Computed values

| Formula | Space group | Functional | Highest polar longitudinal frequency [cm-1] |
|---|---|---|---|
| titanium vanadium oxide TiVO3 | R3c | r²SCAN+U and HSE06 | 677 |
| TlCrO3 | Pnma | r²SCAN+U and HSE06 | 662 |
| K2UF6 | P-62m | r²SCAN+U and HSE06 | 446 |
| zirconium vanadium oxide Zr11VO24 | Pmm2 | r²SCAN+U and HSE06 | 790 |
| AgLaOSe | P4/nmm | r2SCAN meta-GGA | 524 |
| strontium manganese titanium oxide Sr4MnTiO8 | Cmmm | r²SCAN+U and HSE06 | 750 |
| silver indium chromium selenide AgInCr4Se8 | F-43m | r²SCAN and HSE06 | 285 |
| AgCaO6Se2 | C2/c | r²SCAN and HSE06 | 870 |
| Pb(OH)I | Pnma | r2SCAN meta-GGA | 3724 |
| GeSi7O16 | P3121 | r2SCAN meta-GGA | 1223 |
| BBa3O3Sb | P63/mmc | r²SCAN and r²SCAN+rVV10 | 1230 |
| calcium palladium oxide Ca4PdO6 | R-3c | r2SCAN meta-GGA | 637 |
| InSSeY | P-6m2 | r²SCAN and r²SCAN+rVV10 | 289 |
| bismuth copper scandium sulfide Bi2CuScS5 | Cmc21 | r2SCAN meta-GGA | 335 |
| barium silver sulfide BaAg2S2 | I41/amd | r²SCAN and r²SCAN+rVV10 | 357 |
| Ba2O9P2V | C2/c | r²SCAN+U and HSE06 | 1142 |
| As2Ba2CoO8 | P-1 | r²SCAN+U and HSE06 | 898 |
| Be5Te3Se2 | I-4m2 | r2SCAN meta-GGA | 553 |
| BaFMgSb | P4/nmm | r²SCAN and r²SCAN+rVV10 | 309 |
| hafnium vanadium oxide HfV2O6 | C2/m | r²SCAN+U and HSE06 | 1060 |
| vanadium oxide V6O11 | P-1 | r²SCAN+U and HSE06 | 827 |
| DyNbO4 | C2/c | r2SCAN meta-GGA | 844 |
| B2Ba2FeO6 | P-1 | r²SCAN+U and HSE06 | 1348 |
| O7S2Sr | P-1 | r2SCAN meta-GGA | 1348 |